Computed values

[hybrid DFT (HSE06)] orthorhombic ErMn2O5 (erbium manganese oxide) (Pbam) (remark: 4f levels left out): theoretical band gap = 3.06 eV
[hybrid DFT (HSE06)] orthorhombic InF3 (indium fluoride) (Pnma): theoretical band gap = 5.52 eV [experiment: InF3 (R-3c): band gap = 8.2 eV]
[hybrid DFT (HSE06)] RbZn(HSeO3)2Br (P2/c): theoretical band gap = 5.56 eV
[DFT (r2SCAN)] scheelite-type YAsO4 (I41/a): theoretical band gap = 4.91 eV
[hybrid DFT (HSE06)] tetragonal BeSe (beryllium selenide) (P4/nmm): theoretical band gap = 3.50 eV [experiment: BeSe (adamantine, F-43m): band gap = 4.3 eV (300 K)]
[hybrid DFT (HSE06)] MgPaI6 (C2/m): theoretical band gap = 2.94 eV
[hybrid DFT (HSE06)] trigonal H2Ra2S (P-3m1): theoretical band gap = 3.30 eV
[DFT (r2SCAN)] Sc4PdPt3 (P4/mmm): theoretical band gap = 0.00 eV
[hybrid DFT (HSE06)] CsSr2AtO6 (R3): theoretical band gap = 2.84 eV
[DFT (r2SCAN)] Lu2GeO5 (Pnma): theoretical band gap = 4.04 eV
[r2SCAN+rVV10] monoclinic K2MoO2S2 (C2/c): theoretical band gap = 2.19 eV
[r2SCAN+rVV10] triclinic C9H11BBrF4FeO2Sb (P-1): theoretical band gap = 3.39 eV